Simulation summary

Calculations on an ordered monolayer of the alcohol C8H18O (R-OH → RO* + H*, R = octyl, H* on a surface anion) on bare anatase TiO2(101) slab (2.58 molecules/nm², 1 per cell) with r2SCAN+rVV10 on rev-vdW-DF2 geometries (remark: not checked against measurements; protons moved, so the layer isn't quite the equation's product) yield an average reaction energy per adsorbate (uncoated surface and gas as reference, negative = favourable) of -1.65 eV. With BEEF-vdW on rev-vdW-DF2 geometries, we obtain for an ordered monolayer of the phosphonic acid C18H39O3P (R-PO(OH)2 → RPO3* + H2, R = octadecyl) on clean copper (100) surface (4.51 molecules/nm², 2 per cell) (remark: not checked against measurements) an average reaction energy per adsorbate (uncoated surface and gas as reference, negative = favourable) of -1.71 eV and a work function of the bare surface of 4.73 eV.